Calculated properties

compound	symmetry	system	functional	remark	defect formation enthalpy ΔHf [eV]
AsGa₃P₂	P3m1, no. 156	neutral P-on-Ga antisite (PGa) (next to 3 As and 1 P), 24-atom cell, from the pure elements	DFT-PBEsol	doubtful	2.3